Calculated properties

With a collision-limit estimate on ωB97M(2)//PBE0-D3(BJ), we obtain for the gas-phase reaction CoCp(CO)(PF3) → CoCp(CO) + PF3 (remark: not checked against measurements; far from the other functionals) a log10 of an upper bound on the high-pressure rate constant in s⁻¹ at 200 °C of -13.0, a log10 of an upper bound on the high-pressure rate constant in s⁻¹ at 300 °C of -7.3 and a log10 of an upper bound on the high-pressure rate constant in s⁻¹ at 400 °C of -3.3.

Calculations on a single gas-phase pair of neutral Ag and Re atoms (lowest state found, φ defined by V(r) = (Z_1Z_2e²/4πε_0r)φ(r)) with scalar-relativistic r²SCAN (remark: not checked against measurements) yield a Coulomb screening factor for atoms 0.9 Å apart of 0.00737 and a Coulomb screening factor for atoms 1 Å apart of 0.00501.